At the r2SCANh level, bromine replacing iodine (Br_I) in InTeI (space group C2/m, no. 12) (1/12 substitution) shows a theoretical largest Eg near the Fermi energy of 1.954 eV and a theoretical gap between the highest occupied and lowest unoccupied levels of 1.954 eV.

According to HSE06, LiSb3O8 (space group P21/c) has a theoretical largest Eg near the Fermi energy of 2.979 eV and a theoretical gap between the highest occupied and lowest unoccupied levels of 2.979 eV.

According to HSE06, Ag2GeS2Te (space group Imm2) has a theoretical largest Eg near the Fermi energy of 1.053 eV and a theoretical gap between the highest occupied and lowest unoccupied levels of 1.053 eV.

According to SCAN, CsLiCd3O4 (space group Cm) has a theoretical largest Eg near the Fermi energy of 1.354 eV and a theoretical gap between the highest occupied and lowest unoccupied levels of 1.354 eV.

According to PBEsol, Li substituting for Al in rhombohedral BiAlO3 (space group R3c) (1 in 8) has a theoretical largest Eg near the Fermi energy of 2.805 eV and a theoretical gap between the highest occupied and lowest unoccupied levels of 0.022 eV.

At the GW (G0W0@r2SCAN) level, Ge substituting for As in CsH6AsC2Se2 (space group C2/c) (1 in 4) (remark: doubtful) shows a theoretical largest Eg near the Fermi energy of 2.825 eV.

According to PBEsol, tantalum replacing tin (Ta_Sn) in Cd2SnSiAs4 (space group I-4, no. 82) (1/4 substitution) has a theoretical largest Eg near the Fermi energy of 0.430 eV and a theoretical gap between the highest occupied and lowest unoccupied levels of 0.000 eV.

According to r²SCAN, a neutral oxygen vacancy (V_O) in a sheet of CaO4Cl2 (28-atom simulation cell) has a theoretical largest Eg near the Fermi energy of 3.190 eV and a theoretical gap between the highest occupied and lowest unoccupied levels of 3.190 eV.

At the r2SCAN+D3(BJ) level, Ca6Ge2O (space group P2_1/c, no. 14) shows a theoretical largest Eg near the Fermi energy of 0.578 eV and a theoretical gap between the highest occupied and lowest unoccupied levels of 0.578 eV.

According to HSEsol, Cs2Se2O5 (space group P1, no. 1) has a theoretical largest Eg near the Fermi energy of 5.123 eV and a theoretical gap between the highest occupied and lowest unoccupied levels of 5.123 eV.

According to HSE06, MgCdZn2Te4 (space group I-4, no. 82) has a theoretical largest Eg near the Fermi energy of 2.289 eV and a theoretical gap between the highest occupied and lowest unoccupied levels of 2.289 eV.

According to HSE06, neutral bromine on the chlorine site (Br_Cl) in Cs4HClBr2 (space group P2/m, no. 10) (32-atom simulation cell) has a theoretical largest Eg near the Fermi energy of 4.190 eV and a theoretical gap between the highest occupied and lowest unoccupied levels of 4.190 eV.